amorphous In-Ga-O with In:Ga = 2:1, O atom (bonded to 1 In and 2 Ga; 2.87 Å from the defect) at an O vacancy holding two H (charge +2; as one H on metal and a hydroxyl; the missing O was bonded to 2 In and 2 Ga; nearest metals Ga at 1.9 Å, In at 2.2 Å, In at 2.3 Å, Ga at 3.3 Å and Ga at 3.5 Å); DFT-r2SCAN (remark: not checked against measurements; a learned potential made the glass; without the cell's charged background, about 0.2 eV higher per unit of positive charge; with the core hole its sign may differ); O 1s binding energy shift without final-state effects, relative to the O average in the defect-free film: 0.29 eV; initial-state O 1s core-level shift (CLS) from the same atom's binding energy in the pristine structure: 0.23 eV
amorphous In-Zn oxide (In:Zn = 5:1), O atom (bonded to 3 In and 1 Zn; 3.24 Å from the defect) at an O vacancy (charge +2; the missing O was bonded to 2 In and 1 Zn; nearest metals Zn at 2.3 Å, In at 2.3 Å, In at 2.5 Å, Zn at 3.0 Å and Zn at 3.1 Å); DFT-r2SCAN (remark: not checked against measurements; a learned potential made the glass; without the cell's charged background, about 0.2 eV higher per unit of positive charge; with the core hole its sign may differ); O 1s binding energy shift without final-state effects, relative to the O average in the defect-free film: 0.00 eV; initial-state O 1s core-level shift (CLS) from the same atom's binding energy in the pristine structure: 0.27 eV